Calculated properties

Ni9GaAl2 (P4/mmm)
functional: SevenNet-l3i5 (machine-learned potential)
enthalpy of formation: -0.41 eV/atom

Al3NSb2 (No. 156)
functional: revPBE
remark: doubtful: it includes the strain energy of another functional's geometry
enthalpy of formation: 0.04 eV/atom

cubic WLiO3 (No. 221)
functional: GGA-PBEsol
enthalpy of formation: -2.12 eV/atom

NiFe2Tm (No. 194)
functional: GGA-PBE
enthalpy of formation: -0.19 eV/atom

Heusler AlRu2Ti
functional: GGA-PBE
enthalpy of formation: -0.73 eV/atom

KLiTaNbO6 (R3)
functional: r²SCAN
remark: doubtful: it includes the strain energy of another functional's geometry
enthalpy of formation: -2.84 eV/atom

ScZn3Ag4 (Im-3m)
functional: PET-OMat-S (machine-learned potential)
enthalpy of formation: -0.04 eV/atom

CoFeF2Cl2 (No. 65)
functional: GGA-PBE
enthalpy of formation: -1.20 eV/atom

Sn2In2Au (No. 139)
functional: GGA-PBEsol
enthalpy of formation: -0.05 eV/atom

PbSi2C2Sn (No. 156)
functional: r²SCAN
remark: doubtful: it includes the strain energy of another functional's geometry
enthalpy of formation: 0.04 eV/atom

alpha-W2C (No. 164)
functional: PET-OMAD-S (machine-learned potential)
enthalpy of formation: -0.01 eV/atom
measured: formation enthalpy -26.4 kJ/mol (298 K)

TaLi3O4 (No. 31)
functional: BLYP
enthalpy of formation: -2.73 eV/atom

NbTaTi2N4 (No. 25)
functional: GGA-PBEsol
enthalpy of formation: -1.57 eV/atom

ZnTl3Cl5 (No. 140)
functional: PET-OMat-S (machine-learned potential)
enthalpy of formation: -1.24 eV/atom

W3NbSi8 (No. 71)
functional: PET-OMat-S (machine-learned potential)
enthalpy of formation: -0.36 eV/atom

Ge2Au2Te5 (No. 164)
functional: LDA
remark: doubtful: it includes the strain energy of another functional's geometry
enthalpy of formation: -0.01 eV/atom

RbK2Fe2F7 (I4/mmm)
functional: PBE+U
enthalpy of formation: -2.84 eV/atom

GaIn2SbN4 (No. 8)
functional: PET-OMat-S (machine-learned potential)
enthalpy of formation: 0.16 eV/atom

half-Heusler NiHfSi
functional: GGA-PBEsol
enthalpy of formation: -0.86 eV/atom

AuBiF4 (Cmmm)
functional: r²SCAN+D3(BJ)
remark: doubtful: it includes the strain energy of another functional's geometry
enthalpy of formation: -1.65 eV/atom

SiC (No. 187)
functional: r²SCAN
remark: doubtful: it includes the strain energy of another functional's geometry
enthalpy of formation: 1.12 eV/atom
measured: SiC (phase not stated): formation enthalpy -65.3 kJ/mol (298 K)

SnPb2SeTe2 (P-3m1)
functional: GGA-PBEsol
enthalpy of formation: -0.39 eV/atom

NaScBi2P2 (Pm)
functional: GGA-PBE
enthalpy of formation: -0.36 eV/atom

HfTaSi2 (No. 59)
functional: GGA-PBE
remark: doubtful: it includes the strain energy of another functional's geometry
enthalpy of formation: -0.35 eV/atom